First-principles data

* orthorhombic CsHSi₂O₅ in Pnma, #62: r2SCAN field gradient Vzz (Cs) 10.3 ×10²¹ V/m², field gradient's asymmetry (Cs) 0.37, quadrupole coupling size (Cs) 0.850 MHz, highest NQR line (Cs) 0.180 MHz, field gradient Vzz (H) 0.40 ×10²¹ V/m², field gradient's asymmetry (H) 0.26
* trigonal MgCoMnF₆ in P3̄1c, #163: r2SCAN+U field gradient Vzz (Mg) 0.48 ×10²¹ V/m², field gradient's asymmetry (Mg) 0.00, quadrupole coupling size (Mg) 2.29 MHz, highest NQR line (Mg) 0.688 MHz, field gradient Vzz (Co) 9.74 ×10²¹ V/m², field gradient's asymmetry (Co) 0.00
* trigonal bismuth oxysulphide (Bi₂O₂S) in P3̄m1, #164: r2SCAN field gradient Vzz (Bi) -13.6 ×10²¹ V/m², field gradient's asymmetry (Bi) 0.00, quadrupole coupling size (Bi) 139 MHz, highest NQR line (Bi) 23.2 MHz, field gradient Vzz (O) -0.89 ×10²¹ V/m², field gradient's asymmetry (O) 0.00
* tetragonal SrRhGa in P4/nmm, #129: r2SCAN field gradient Vzz (Sr) -2.74 ×10²¹ V/m², field gradient's asymmetry (Sr) 0.00, quadrupole coupling size (Sr) 20.2 MHz, highest NQR line (Sr) 3.37 MHz, field gradient Vzz (Rh) 6.91 ×10²¹ V/m², field gradient's asymmetry (Rh) 0.00